First-principles data

Compound  System  Method  Remark  Result
one adsorbed silver atom on a dimerized Si(100)-(2×1) surface whose dimer atoms each carry a single hydrogen atom  -  r²SCAN+rVV10  it lies within the top layers, so is no ordinary adatom  distance to the closest Si atom at the energetically most favorable site 2.73 Å; adatom height at the lowest-energy site, relative to the outermost atom of the clean surface -1.73 Å; Bader partial charge at the energetically preferred site 0.03 e; absolute Hirshfeld spin moment of the adatom at its most stable site 0.24 μ_B
amorphous MoO3 with an OH density of 4.1 nm⁻², as a model of native Mo oxide  tris(acetylacetonato)ruthenium adsorbed, 1.46 nm² cell  transition-state theory on optB88-vdW//r²SCAN+rVV10  not checked against measurements; an electron probably moves on adsorption; one patch of a glass that a learned potential made; the adsorbed molecule is an ion  Arrhenius desorption activation energy of the intact molecule at 250 °C 1.89 eV; base-10 logarithm of the rate constant for desorption of the intact molecule in s⁻¹ at 150 °C -2.8; base-10 logarithm of the rate constant for desorption of the intact molecule in s⁻¹ at 250 °C 1.6; base-10 logarithm of the rate constant for desorption of the intact molecule in s⁻¹ at 350 °C 4.5; base-10 logarithm of the rate constant for desorption of the intact molecule in s⁻¹ at 450 °C 6.6